Computed values

compound	symmetry	functional	result
PTaTi₂	No. 63	r²SCAN	formation energy -0.8 eV per atom
F₆Na₄O₂	No. 2	r²SCAN shifted to the HSE06 gap	refractive index n (λ → ∞) 2.06; electronic part of the relative permittivity (εel) 4.25; refractive index at a wavelength of 589 nm 2.62; long-wavelength birefringence 0.893; birefringence at a wavelength of 589 nm 1.921; direct absorption onset at α = 1 μm⁻¹ 1.51 eV
N₂NiS₂	No. 12	r²SCAN + SOC	r2SCAN gap with SOC 0.63 eV
La₂RhZn₂	No. 12	r²SCAN	DOS at EF 0.72 per eV per atom
ClPoRh	No. 12	r²SCAN+rVV10	Rh-site Vzz -1.54 ×10²¹ V/m²; (Vxx − Vyy)/Vzz at the Rh site 0.51; Po-site Vzz -25.3 ×10²¹ V/m²; (Vxx − Vyy)/Vzz at the Po site 0.96; Cl-site Vzz 3.34 ×10²¹ V/m²; (Vxx − Vyy)/Vzz at the Cl site 0.75
CuGa₂Rh₄V	No. 123	r²SCAN	Rh–Ga nearest-neighbor distance 2.57 angstrom; V–Rh nearest-neighbor distance 2.57 angstrom; Rh–Cu nearest-neighbor distance 2.60 angstrom
MgNiAl	Pnma	r²SCAN	reflectance at a wavelength of 450 nm 54 %; reflectance at a wavelength of 550 nm 62 %; reflectance at a wavelength of 633 nm 65 %; reflectance at a wavelength of 650 nm 65 %
AuGa₄PdSr₂	No. 38	r²SCAN	free-carrier plasma energy without interband screening 4.49 eV; minimum unscreened ħω_p over polarizations 3.73 eV; lowest plasmon energy 12.22 eV; −ε′/ε″ (633 nm) 0.53; percentage of solar radiation absorbed by an opaque slab 39 %; VLT (10 nm film) 38 %
C₂GaGeMo₄	No. 187	r²SCAN	calculated band gap 0.0 eV
Ag₂Br₄NaRb	No. 23	r²SCAN+rVV10	E_hull 57 meV per atom; atomisation energy per atom 2.89 eV per atom; volumetric mass density 4.41 g/cc
BBaF₅	No. 31	r²SCAN	volumetric mass density 4.25 g/cc
Ag₂BaBiSb	No. 129	r²SCAN+rVV10	ωp 4.18 eV; square root of the mean-square Fermi velocity 8.39 ×10⁵ m/s; ρ·λ 25.2 ×10⁻¹⁶ Ω m²; minimum plasma frequency 1.38 eV; largest principal plasma frequency 5.03 eV; electrical resistivity times electron mean free path (ρ·λ) for transport along the best axis 17.7 ×10⁻¹⁶ Ω m²
CoVBr6	C2/m	r²SCAN+U+rVV10	electron m* at 14° relative to the c axis 2.1 m_0; me* (14° from a*) 3.9 m_0; electron effective mass along the b axis 15 m_0
Cl₆CsCuI₂	No. 2	r²SCAN+rVV10	local magnetic moment on Cu 0.24 μ_B; local magnetic moment on I -0.06 μ_B
FrPSn	No. 186	r²SCAN+rVV10	me* 0.18 m_0
Mn(N₂H₅)₂(SO₄)₂ (manganese hydrazinium sulfate)	No. 2	r²SCAN+U+rVV10	B0 43 GPa